| Formula | Symmetry | System | experimental value | Method | Result |
|---|---|---|---|---|---|
| KLiSi2O5 | P21 | - | - | PBEsol | formation energy -2.6 eV per atom |
| tetragonal Al2EuTe4 | I422, No. 97 | - | - | r²SCAN | volume 33 Å³ per atom |
| tetragonal MgLa2Si2 | P4/mbm, No. 127 | - | - | r²SCAN | density 4.66 g/cm³; energy above competing phases -71 meV/atom; cohesive energy 4.51 eV/atom; states at Fermi level 0.37 per eV per atom |
| C2/c clinoferrosilite (ferrous metasilicate) | - | - | - | a test of r2SCAN+U's magnetic order (no splitting calculated) | mean altermagnetic splitting in HSE06 0.000 eV |
| Sr3Pb5 | Cmcm | no spin | - | PBE | formation energy -0.5 eV per atom |
| rhombohedral Nb4MnN5 | R-3m, No. 166 | - | - | r²SCAN | density 7.84 g/cm³; energy above competing phases 11 meV/atom; cohesive energy 6.47 eV/atom; states at Fermi level 0.15 per eV per atom |
| tetragonal Bi2YO4Cl | P4/mmm, No. 123 | - | - | r²SCAN | density 7.52 g/cm³; energy above competing phases -86 meV/atom; cohesive energy 4.90 eV/atom |
| orthorhombic AlZnBa2Si2 | Pmm2, No. 25 | - | - | r²SCAN | magnetic moment 0.1 μB per atom |
| PTeO3F3 | Cc | - | - | r²SCAN | magnetic moment 0.0 μB per atom |
| GaPO4 | C2 | gap: HSE06, wavelength: 589, thickness: 500 | - | r²SCAN | theoretical Kane energy of the transition across the least direct gap 0.01 eV |
| tetragonal Pd2BaSb2 | P4/nmm, No. 129 | - | - | r2SCAN+rVV10 | magnetic moment 0.0 μB per atom |
| monoclinic ferric oxide (Fe2O3) | C2, No. 5 | - | Fe2O3 (haematite, R-3c): density 5.3 g/cm³ (specific gravity) | r2SCAN+U | density 4.86 g/cm³ |
| triclinic P3H5F10 | P1, No. 1 | - | - | r2SCAN+D4 | magnetic moment 0.0 μB per atom |
| monoclinic Ti3AlN5 | Cm, No. 8 | - | - | r²SCAN | magnetic moment 0.0 μB per atom |
| monoclinic PtLiCsSe3 | C2/m, No. 12 | - | - | vdW-DF-cx | volume 27 Å³ per atom |
| cubic ordered Cs0.2Li0.8F | F-43m, No. 216 | - | - | HSE06 | theoretical least direct gap 8.02 eV; density 3.10 g/cm³; energy above competing phases 175 meV/atom |
| orthorhombic CuBi2RbSe3S | Cmcm, No. 63 | - | - | r2SCAN+rVV10 | shear modulus 17.7 GPa; Young's modulus 47 GPa |
| AlB2-type uranium disilicide | - | - | - | r²SCAN | theoretical band gap 0.0 eV |
| tetragonal FeMnB | P4/mbm, No. 127 | nonmagnetic calculation | - | r²SCAN | formation energy 0.0 eV per atom |
| tetragonal ScPbF5 | P4/nmm, No. 129 | - | - | r2SCAN+rVV10 | formation energy -3.5 eV per atom |
| PaNSe | P4/nmm | - | - | r²SCAN | density 10.11 g/cm³; energy above competing phases -218 meV/atom; cohesive energy 6.58 eV/atom |
| monoclinic Se2S | C2, No. 5 | - | - | r2SCAN+rVV10 | magnetic moment 0.0 μB per atom |
| orthorhombic SnAg2SrSe4 | I222, No. 23 | - | - | a fit to the RPA's screening (on r2SCAN's bands) | inverse range of the screening 1.22 Å⁻¹ |
| titanite-type CaSi2O5 | C2/c | - | - | r²SCAN | density 3.64 g/cm³; energy above competing phases 61 meV/atom; cohesive energy 6.32 eV/atom |
| orthorhombic GaRh2NaP | Cmcm, No. 63 | - | - | r2SCAN+rVV10 | density 6.71 g/cm³; energy above competing phases 37 meV/atom; cohesive energy 4.55 eV/atom; states at Fermi level 0.32 per eV per atom |
| beta-osmium tetraphosphide | - | - | - | r²SCAN | formation energy -0.5 eV per atom |
| orthorhombic ReBiO4 | Cmcm, No. 63 | - | - | r2SCAN+rVV10 | magnetic moment 0.0 μB per atom |
| trigonal bismuth selenide (Bi2Se3) | P-3m1, No. 164 | - | Bi2Se3 (R-3m): formation enthalpy -33.9 kcal/mol (298 K, free-energy function of solid estimated, Knudsen effusion) | HSE06+D3 | formation energy -0.4 eV per atom |
| cubic Tl2Gd6BN | Fm-3m, No. 225 | - | - | r²SCAN | magnetic moment 0.0 μB per atom |
| monoclinic IrOsYbB2 | C2/c, No. 15 | - | - | r²SCAN | magnetic moment 0.1 μB per atom |
| rhombohedral SnPd3BaP2 | R-3m, No. 166 | nonmagnetic calculation | - | r2SCAN+rVV10 | density 6.54 g/cm³; cohesive energy 4.31 eV/atom; states at Fermi level 0.244 per eV per atom |
| monoclinic Cr3O5 | C2/c, No. 15 | - | - | r²SCAN | magnetic moment 1.0 μB per atom |